Calculated properties

Within r2SCAN, In6GaP7 [#146] is found to have a V/N of 24.9 A^3/atom. Within PET-MAD-S 1.6 (machine-learned potential), PtAgCuAl [#47] is found to have a B_0 of 144 GPa. Pb3CdSe4 [#123] (uniaxial [110] strain of -3%) was studied in MS-B86bl, where its calculated bandgap energy equals 0.00 eV. Within PET-OMat-S (machine-learned potential), ordered Zn0.4Cd0.6S0.6Se0.4 [#160] is found to have a V/N of 25.1 A^3/atom. Within r2SCAN, Ta11Cr [Cmmm] (+1.6% biaxial strain in the (100) plane) is found to have a maximum first-shell Cr–neighbour separation r_max of 2.788 angstrom and an out-of-plane strain normal to (100) of -1.934 %. β-Ga2Se3 (uniaxial [010] strain of +1%) was studied in PBEsol, where its strain-induced change in total energy equals 0.240 meV/atom and its axial stress under uniaxial loading (tensile positive) equals 0.429 GPa. Fe8Ag [#139] (-1.2% equibiaxial strain in (001)) was studied in PBEsol, where its out-of-plane strain normal to (001) equals 1.972 %. Within SevenNet-l3i5+D3(BJ) (machine-learned potential), ordered Sr0.5Ca0.5Mg2Al2N4 [#1] (+0.75% equibiaxial strain in (001)) is found to have a V/N of 12.2 A^3/atom. Within r2SCAN, RhSbS [#31] (uniaxial [100] strain of +1.5%) is found to have a maximum first-shell Sb–neighbour separation r_max of 2.574 angstrom and an average transverse strain of -0.449 %. PuAl3 [R-3m] (+3.6% uniaxial strain along [11-20], other dimensions held) was studied in PBEsol (remark: not the ground state), where its average nearest-neighbor distance equals 2.899 angstrom, its minimum first-shell coordination distance d_min of Pu equals 2.981 angstrom and its maximum first-shell Pu–neighbour separation r_max equals 3.138 angstrom. Within PBE+U, KBe3MnF9 [#188] is found to have a formation energy per atom of -3.41 eV atom⁻¹. Ag2SiSe3 [#9] (under 3 GPa pressure) was studied in r2SCAN, where its calculated bandgap energy equals 1.50 eV.